Computed values

ωB97M-V/SMD//B3LYP-D4 with 12 explicit outer waters run on aqueous-phase [VO(OH)(H2O)4]2+, octahedral coordination, spin singlet finished: mean total intrinsic atomic orbital (IAO) charge of the outer-shell waters = 0.84 e
HSE06-D3(BJ)//r2SCAN+rVV10 run on (10-14) MgCl2, reaction MgI* + Cl* → Mg vacancy + MgClI(g) at a top Mg atom (originally bonded to 5 Cl), 1.56 nm^2 surface supercell (remark: not checked against measurements) finished: desorption energy of the volatile etch product = 3.40 eV